V_O with added Cl near the a-SiO2/a-InGaZnO4 interface (model 2), d_int = 0.5 Å (in a-InGaZnO4, from interface #2) by hybrid DFT (HSE06) (remark: one site in one model; shallow levels aren't counted; includes a wider rearrangement of the stack) -> charge state stable throughout the band gap of amorphous InGaZnO4 1 e